DFT results

In2V2O7 in #12 was studied in DFT-r2SCAN (remark: the magnetic order is undecided), where its total magnetic moment per atom equals 0.18 μB/atom.
Within DFT-r2SCAN, perovskite MnVO3 (remark: the magnetic order is undecided) is found to have a total magnetic moment per atom of 1.20 μB/atom.
Within DFT-r2SCAN, Ba3SeO6 in R-3 is found to have a total magnetic moment per atom of 0.00 μB/atom.
HfSb2 in #129 was studied in vdW-DF-cx, where its total magnetic moment per atom equals 0.00 μB/atom.
Within r²SCAN+rVV10, PbHo5Te4 in #87 (remark: 4f moments left out) is found to have a total magnetic moment per atom of 0.00 μB/atom.
Within r²SCAN+rVV10, Al2BiP in #122 is found to have a total magnetic moment per atom of 0.00 μB/atom.
NbSiO4 in #141 was studied in DFT-HSE06, where its total magnetic moment per atom equals 0.00 μB/atom.
Within DFT-r2SCAN, CrTi3Te6 in #12 is found to have a total magnetic moment per atom of 0.04 μB/atom.
Mg6GaGe2 in #189 was studied in r²SCAN+rVV10, where its total magnetic moment per atom equals 0.00 μB/atom.
Within DFT-r2SCAN, In3AlP4 in P-43m is found to have a total magnetic moment per atom of 0.00 μB/atom.
Within DFT-r2SCAN, Sc2SiI2 in R-3m is found to have a total magnetic moment per atom of 0.00 μB/atom.
Tm5Y11O24 in #1 was studied in DFT-r2SCAN (remark: 4f moments left out), where its total magnetic moment per atom equals 0.00 μB/atom.
Within DFT-r2SCAN, La2ThB2N4 in #71 is found to have a total magnetic moment per atom of 0.00 μB/atom.
Mg2Pd5Sn in #55 was studied in DFT-r2SCAN, where its total magnetic moment per atom equals 0.00 μB/atom.
Al4SiO7 in Pmn21 was studied in DFT-r2SCAN, where its total magnetic moment per atom equals 0.00 μB/atom.
Within DFT-r2SCAN, CeIrGe3 in I4mm is found to have a total magnetic moment per atom of 0.00 μB/atom.
wulfenite (PbMoO4) in I41/a was studied in r²SCAN+rVV10, where its total magnetic moment per atom equals 0.00 μB/atom.
GaAlSb2 in #122 was studied in r²SCAN+rVV10, where its total magnetic moment per atom equals 0.00 μB/atom.
Within r²SCANh, MgSnAsP in Cc is found to have a total magnetic moment per atom of 0.00 μB/atom.
Hg2GeSe4 in I-4 was studied in r²SCAN+rVV10, where its total magnetic moment per atom equals 0.00 μB/atom.
Within HSE06+D3, ThOSe in #129 is found to have a total magnetic moment per atom of 0.00 μB/atom.
Pb4InTe5 in #139 was studied in DFT-r2SCAN, where its total magnetic moment per atom equals 0.00 μB/atom.
Within r²SCAN+U, Cu2Ti3V(PO4)6 in #1 (remark: the magnetic order is undecided) is found to have a total magnetic moment per atom of 0.03 μB/atom.
Within DFT-r2SCAN, La2Pd2O7 in Fd-3m is found to have a total magnetic moment per atom of 0.00 μB/atom.